ZIS [#7] by r²SCAN+rVV10 => formation energy from the elements -0.81 eV/atom
NaK<sub>2</sub>BP<sub>2</sub> [#12] by DFT-HSE06 => calculated band gap 2.55 eV
thallium barium copper oxide TlBa<sub>4</sub>Cu<sub>3</sub>O<sub>8</sub> [#139] by a study of an altermagnet's splitting in HSE06 (with r²SCAN's k-mesh correction) (remark: from a coarse k-mesh) => HSE06 mean altermagnetic band splitting 0.092 eV
potassium scandium vanadium oxide KScV<sub>3</sub>O<sub>5</sub> [#6] by DFT-HSE06 => formation energy from the elements -2.60 eV/atom